Simulation summary

formula, space group, case, functional, remark, result, measured
Sr9CaSi6, C2/m, "Ba substituting for Sr (4-fold site), 1 in 18", GAM, -, average DOS within approximately ±0.4 eV of the Fermi level 0.665 states/eV per atom, -
SnSiC4N8, P-43m, -, DFT-HSE06, -, calculated electronic band gap 5.27 eV, -
MoRu, C2, -, DFT-r2SCAN, -, calculated electronic band gap 0.00 eV, "Mo0.5Ru0.5 (alloy): band gap 0 eV (a metal, no gap)"
Li4Nb4O7S, Cm, -, DFT-PBEsol, -, orientationally averaged effective hole mass (harmonic average) 0.688 m_e; mixing enthalpy with respect to P63/mmc LiNbO2 and P63/mmc LiNbS2 65.82 meV/atom, -
Au3Ba2GeZn4, P-4m2, "Ag substitutional on Au (5-fold site), doped with 16.7% silver", DFT-PBEsol, -, average DOS within approximately ±0.4 eV of the Fermi level 0.471 states/eV per atom, -
cubic BaFeO3, Pm-3m, "Cr substituting for Fe, 1 in 7", DFT-HSE06, -, average DOS within approximately ±0.4 eV of the Fermi level 0.007 states/eV per atom; cell spin magnetic moment 26 μB; largest local magnetic moment (spin contribution) 4.007 μB, -
Co6MgP4, P-6m2, "Cl substitutional on P (9-fold site), substitution level 1/12", r2SCAN+rVV10, -, average DOS within approximately ±0.4 eV of the Fermi level 0.602 states/eV per atom, -
Sn4GeSi9, Cm, "neutral Sn vacancy (site 2 of 4), 42-atom cell", DFT-r2SCAN, -, mean outward NN displacement Δr around the defect -0.475 angstrom; largest displacement of a host atom 0.561 angstrom, -
(0 1 0)-oriented Al8CuRu3 surface, Immm, t_film = 12.5 Å, DFT-r2SCAN, -, work function 3.37 eV, -
Ba3LaMg4, P4/mmm, "Ca substitutional on La, substitution level 1/4", SevenNet-l3i5 (machine-learned potential), doubtful: it relaxed to a cell whose proportions differ from the given one's by over 8%, energy of substitution -0.08 eV, -
Cr3Si-type Nb3Pt, -, "Ca substitutional on Pt, substitution level 1/8", DFT-r2SCAN, -, average DOS within approximately ±0.4 eV of the Fermi level 0.992 states/eV per atom, -
In4SSe3, Pm, "freestanding sheet, 2 ML", rVV10, doubtful, ionization potential (IP) 5.72 eV, -
Al2Co2IrMn2Pt, P-4m2, "Ni substitutional on Co (site 1 of 2), substitution level 1/8", PET-OMat-S (machine-learned potential), -, energy of substitution -0.05 eV, -
AsBiCoO5, P-1, "neutral Li interstitial defect, relative to the pure elements, supercell of 32 atoms", DFT-r2SCAN, -, formation energy E_f -0.52 eV, -
NbO, Pm-3m, "Pb substitutional on Nb, substitution level 1/12", r2SCAN+SOC, -, average DOS within approximately ±0.4 eV of the Fermi level 0.351 states/eV per atom, -
Ga3SSeTe, Cm, "freestanding sheet, 1-layer", rVV10, doubtful, ionization potential (IP) 5.37 eV, -
Al2AsGa3InSb5, P1, -, MACE-MPA-0 (machine-learned potential), -, enthalpy of formation -0.18 eV per atom, -
BaF6Mo, R-3, -, MACE-MPA-0 (machine-learned potential), -, wavenumber of the lowest-lying optical phonon at the Brillouin zone centre (negative if imaginary) 31.15 cm^-1, -
Al3As8In5, R3m, "S substitutional on As (site 3 of 8), substitution level 1/24", DFT (LDA), doubtful: it includes the strain energy of another functional's geometry, energy of substitution 0.08 eV, -
Rh6ScZr5, Cmmm, -, DFT-PBEsol, without LO-TO splitting, maximum zone-center phonon frequency (no LO-TO splitting) 255 cm^-1, -
CuBi, -, "Sb substituting for Bi (11-fold site) in a sheet, 1 in 16", DFT-r2SCAN, -, energy of substitution 0.01 eV, -
L12 AgPt3, Pm-3m, -, MGGAC, -, average DOS within approximately ±0.4 eV of the Fermi level 0.769 states/eV per atom, -
LiO3Ru, C2/m, -, DFT-r2SCAN, -, length of lattice vector a 4.933 angstrom; b lattice parameter 8.498 angstrom; lattice parameter c 4.975 angstrom, -
Hf3S4Se2, P31m, "freestanding sheet, 4 ML", r2SCAN+D3(BJ), doubtful, electron affinity 5.03 eV, -
Ba2Ir2O3S, Pm, -, LAK, doubtful: it includes the strain energy of another functional's geometry, enthalpy of formation -1.63 eV per atom, -
(1 0 0)-oriented BaBi2In4 surface, P42/mnm, t_film = 9.1 Å, DFT-r2SCAN, doubtful, average DOS within approximately ±0.2 eV of the Fermi level 0.314 states/eV per atom, -
Cu6Ga5Sc3, C2/m, "neutral Ga vacancy (5-fold site), cell size N_atoms = 28", DFT-PBEsol, -, average DOS within approximately ±0.4 eV of the Fermi level 0.517 states/eV per atom, -
Nb4Pt, Fmmm, -, SevenNet-l3i5 (machine-learned potential), without LO-TO splitting, maximum zone-center phonon frequency (no LO-TO splitting) 198 cm^-1, -
CoFe4Ni2Pt, Pmm2, "Cu substitutional on Fe (next to 4 Co, 4 Fe, 2 Ni and 2 Pt), substitution level 1/16", DFT-r2SCAN, "doubtful: the cells may differ in a second way, such as a distortion that only some of them made, so their differences needn't come from the stated change", average DOS within approximately ±0.4 eV of the Fermi level 0.626 states/eV per atom; spin polarization around the Fermi energy -59.47 %, -
(1 0 0)-oriented BeGeN2 surface, Pna21, t_film = 12.9 Å, DFT-PBEsol, -, surface energy γ 2.14 J/m^2, -
AsCd6K3P5Rb3, P31m, -, DFT-r2SCAN, -, atomic volume 29.2 A^3/atom, -
NaCa3Ta4N8, R-3m, -, DFT-r2SCAN, -, average DOS within approximately ±0.4 eV of the Fermi level 0.288 states/eV per atom; mixing enthalpy with respect to R-3m CaTaN2 and R-3m NaTaN2 -6.990 meV/atom, -